DFT-PBE predicts that ordered Ga0.75In0.25N(010) (space group Cm, no. 8) (film 6.6 angstroms in thickness) has an average nearest-neighbor distance ⟨dNN⟩ of 1.927 Å, a film thickness (nucleus to nucleus) of 5.222 Å and a shortest interatomic distance d_min of 1.857 Å.
DFT-r2SCAN gives the (110) surface of CdO (space group Fm-3m) (5.0 Å film) an average nearest-neighbor distance ⟨dNN⟩ of 2.311 Å, a film thickness (nucleus to nucleus) of 3.212 Å and a shortest interatomic distance d_min of 2.304 Å.
DFT-PBEsol gives the (11-20) surface of In3AsSb2 (space group P3m1) (9.0 Å film) an average nearest-neighbor distance ⟨dNN⟩ of 2.720 Å, a film thickness (nucleus to nucleus) of 7.632 Å and a shortest interatomic distance d_min of 2.617 Å.
DFT-PBE predicts that IrRu(001) (space group Pmmn, no. 59) (film 9.5 angstroms in thickness) has an average nearest-neighbor distance ⟨dNN⟩ of 2.631 Å, a film thickness (nucleus to nucleus) of 8.424 Å and a shortest interatomic distance d_min of 2.609 Å.
DFT-PBE predicts that MoHfP(10-10) (space group P-62m, no. 189) (film 6.0 angstroms in thickness) has an average nearest-neighbor distance ⟨dNN⟩ of 2.557 Å, a film thickness (nucleus to nucleus) of 4.465 Å and a shortest interatomic distance d_min of 2.419 Å.
DFT-PBE gives a (10-10)-cut slab of TiS (around 8 angstroms thick, outermost sulfur swapped out for tellurium) an average nearest-neighbor distance ⟨dNN⟩ of 2.461 Å, a thickness excluding van der Waals radii of 8.668 Å and a distance from a substituent to the closest unsubstituted atom of the slab of 2.836 Å.
DFT-PBE predicts that α-ZnCl2(110) (film 8.3 angstroms in thickness) has an average nearest-neighbor distance ⟨dNN⟩ of 2.229 Å, a film thickness (nucleus to nucleus) of 7.668 Å and a shortest interatomic distance d_min of 2.118 Å.
PBE+D3(BJ) predicts that a nanosheet of ordered W0.5Mo0.5S2 (space group Cm, no. 8) (1-layer) has an average nearest-neighbor distance ⟨dNN⟩ of 2.405 Å, a thickness excluding van der Waals radii of 3.143 Å, an a of 3.156 Å and a lattice parameter b of 5.468 Å.
DFT-PBE gives a (100)-cut slab of ordered Mg0.5Zn0.5 (film thickness ca. 8 Å, Miller–Bravais indices {11-20} in the hexagonal parent, Cd substitution at the outermost Mg positions) an average nearest-neighbor distance ⟨dNN⟩ of 2.761 Å, a thickness excluding van der Waals radii of 6.128 Å and a distance from a substituent to the closest unsubstituted atom of the slab of 2.783 Å.
PBE+D3(BJ) predicts that a sheet of 4Hc-TaSe2 (space group P63mc) (4 layers) has an average nearest-neighbor distance ⟨dNN⟩ of 2.596 Å, a thickness excluding van der Waals radii of 22.05 Å and an average spacing between neighboring layers of 6.225 Å.
DFT-PBEsol predicts that NiCoFe(11-20) (space group P3m1, no. 156) (film 4.9 angstroms in thickness) has an average nearest-neighbor distance ⟨dNN⟩ of 2.367 Å, a film thickness (nucleus to nucleus) of 3.672 Å and a shortest interatomic distance d_min of 2.342 Å.
DFT-PBEsol predicts that NiCoSi2(110) (space group Pmc21, no. 26) (film 8.2 angstroms in thickness) has an average nearest-neighbor distance ⟨dNN⟩ of 2.225 Å, a film thickness (nucleus to nucleus) of 6.766 Å and a shortest interatomic distance d_min of 2.193 Å.
DFT-PBEsol gives the (010) surface of Ti2HfCN2 (space group Imm2) (6.5 Å film) an average nearest-neighbor distance ⟨dNN⟩ of 2.099 Å, a film thickness (nucleus to nucleus) of 4.425 Å and a shortest interatomic distance d_min of 2.031 Å.
rev-vdW-DF2 predicts that a nanosheet of BiSn2Sb3Te8 (space group Pm, no. 6) (1-layer) has an average nearest-neighbor distance ⟨dNN⟩ of 3.066 Å, a thickness excluding van der Waals radii of 11.23 Å, an a of 4.354 Å and a lattice parameter b of 7.551 Å.
DFT-PBEsol gives AlScO3(11-20) (space group R3c, no. 161) (film 10.1 angstroms in thickness) an average nearest-neighbor distance ⟨dNN⟩ of 1.898 Å, a film thickness (nucleus to nucleus) of 9.207 Å and a shortest interatomic distance d_min of 1.809 Å.
DFT-PBEsol predicts that ordered Si1.5Ge0.5C(100) (space group I-4m2, no. 119) (film 9.8 angstroms in thickness) has an average nearest-neighbor distance ⟨dNN⟩ of 1.960 Å, a film thickness (nucleus to nucleus) of 9.573 Å and a shortest interatomic distance d_min of 1.811 Å.
DFT-PBEsol gives the (110) surface plane of tetrataenite (FeNi) (film 7.0 angstroms in thickness) an average nearest-neighbor distance ⟨dNN⟩ of 2.431 Å, a film thickness (nucleus to nucleus) of 5.216 Å and a shortest interatomic distance d_min of 2.421 Å.
DFT-PBE predicts that the (10-10) surface plane of breithauptite (NiSb) (space group P63/mmc, no. 194) (film 6.9 angstroms in thickness) has an average nearest-neighbor distance ⟨dNN⟩ of 2.540 Å, a film thickness (nucleus to nucleus) of 5.536 Å and a shortest interatomic distance d_min of 2.497 Å.
DFT-PBEsol predicts that the (0001) surface of Al2S3 (space group R-3c) (10.9 Å film) has an average nearest-neighbor distance ⟨dNN⟩ of 2.348 Å, a film thickness (nucleus to nucleus) of 8.320 Å and a shortest interatomic distance d_min of 2.293 Å.
DFT-PBE gives the (100) surface of MoGeSi (space group Cmmm) (9.3 Å film) an average nearest-neighbor distance ⟨dNN⟩ of 2.575 Å, a film thickness (nucleus to nucleus) of 7.277 Å and a shortest interatomic distance d_min of 2.517 Å.
DFT-PBEsol gives NiFe2(100) (space group C2/m, no. 12) (film 6.1 angstroms in thickness) an average nearest-neighbor distance ⟨dNN⟩ of 2.431 Å, a film thickness (nucleus to nucleus) of 4.198 Å and a shortest interatomic distance d_min of 2.423 Å.
DFT-PBEsol predicts that InTi2N3(10-10) (space group P-3m1, no. 164) (film 10.6 angstroms in thickness) has an average nearest-neighbor distance ⟨dNN⟩ of 1.984 Å, a film thickness (nucleus to nucleus) of 10.16 Å and a shortest interatomic distance d_min of 1.791 Å.
DFT (LDA) predicts that alpha-TiO(010) (space group C2/m, no. 12) (film 4.1 angstroms in thickness) has an average nearest-neighbor distance ⟨dNN⟩ of 2.001 Å, a film thickness (nucleus to nucleus) of 2.443 Å and a shortest interatomic distance d_min of 1.991 Å.
DFT-PBEsol predicts that VTiSi4(110) (space group F222, no. 22) (film 6.1 angstroms in thickness) has an average nearest-neighbor distance ⟨dNN⟩ of 2.436 Å, a film thickness (nucleus to nucleus) of 5.113 Å and a shortest interatomic distance d_min of 2.391 Å.